Calculated properties

[PBEsol ΔSCF on r²SCAN+rVV10 geometries] (101)-oriented α-cristobalite SiO2 with a single-silanol surface concentration of 4.9 × 10¹⁴ cm⁻², C atom (in C7H12HfNO; bonded to H, 2 C and Hf; one of 5 alike) of the adsorbed product of the step O-Hf(C5H5)(NMe2)2* + H2O → O-Hf(C5H5)(NMe2)(OH)* + HNMe2 (earlier: HfCp(NMe2)3 binds at O-H and loses NMe2 as HNMe2), coverage 0.61 per nm² (remark: not checked against measurements; the product may have lower forms): core-level C 1s binding-energy shift (relative to C bonded to H, 2 C and Hf in gaseous HfCp(NMe2)3) = 0.36 eV